Computed values

At the r2SCAN level, Sc5SbTe5 [C2/m] shows a volume of 27.4 Å3/atom.

According to r2SCAN, Ni₆GaSn [P4/mmm, tetragonal] has a shear modulus of 89 GPa and a Young's modulus E of 231 GPa.

At the r2SCAN+rVV10 level, Cd₃Ga₂Se₆ [R3, rhombohedral] shows a net magnetic moment μ of 0.00 μB per atom.

At the PBEsol+DMFT at 600 K level, Ni2P2O7 [C2/m] shows a relative contribution of one type of magnetic ion to the states at the poorer band edge (DMFT) of 82 %.

According to r2SCAN, Mo3Mn3B4 [Amm2] has a shear modulus of 184 GPa and a Young's modulus E of 443 GPa.

According to r2SCAN, SmAu₃Al₇ [R-3c, rhombohedral] has a tensile strain at maximum stress of 16 % and an ideal strength under tension parallel to c of 18.6 GPa.

According to r2SCAN, Li₃Ca₂Ni₃N₃ [Pmmm, orthorhombic] has a formation enthalpy of -0.51 eV/atom.

At the r2SCAN level, Zr₅Ru₁₉P₁₂ [P-62m, hexagonal] shows a volume of 14.2 Å3/atom.

Experimentally, Ti5O9 (P-1) has a formation enthalpy of -4319.5 kJ/mol (298 K). According to HSE06, Ti₅O₉ [P-1, triclinic] has a formation enthalpy of -3.16 eV/atom.

At the r2SCAN+DMFT at 600 K with a fixed double counting, paramagnetic level, YZrCo₆B₄ [Pmmm, orthorhombic] shows a gap in the paramagnetic DMFT spectral function of 0.0 eV, a DMFT mass renormalization of 1.20, a DMFT electronic specific heat coefficient per formula unit of 16.6 mJ/(mol K²), a largest single-axis instantaneous local moment from dynamical mean-field theory of 1.39 μB and a largest screened local moment along one axis from paramagnetic DMFT of 0.10 μB.

At the r2SCAN level, the (112) face of TbPtIn₅ [P4/mmm, tetragonal] shows a surface energy per unit area of 0.69 J/m2.

Measurements on CaLa2S4 (Th3P4 type, I-43d) find a band gap of 2.7 eV (powder). According to HSE06, calcium lanthanum sulfide [I-42d, tetragonal] has a calculated E_gap of 3.03 eV.

At the G0W0 from HSE06 level, nickel germanate [Fd-3m, cubic] (start: HSE06) shows a QP energy gap E_g from HSE06-based G0W0 of 4.78 eV, a spin-conserving E_g^dir (G0W0/HSE06) of 4.78 eV, a CBM spin splitting ΔE_CBM (G₀W₀/HSE06) of 0.00 eV and a VBM spin splitting (G0W0, HSE06 starting point) of 0.00 eV.

According to r2SCAN+rVV10, AgGa2AsSe2 [I-4m2] has a density of 5.57 g cm⁻³, a decomposition energy (negative if stable) of 24 meV/atom and an E_coh of 3.42 eV/atom.

According to r2SCAN, Hf2NiAl3 [R-3m] has a maximum local moment m_max of 0.39 μB, a μ_0M of 0.00 T, an absolute spin polarisation at the Fermi level of 0.00 % and an energy of the lowest non-ferromagnetic order relative to the ferromagnetic state of -12 meV per magnetic atom.

At the r2SCAN level, the (011) surface of La2Ni4Zn5 [Fmmm] (no spin) (remark: perhaps lowered by a distortion) shows a surface energy per unit area of 1.21 J/m2.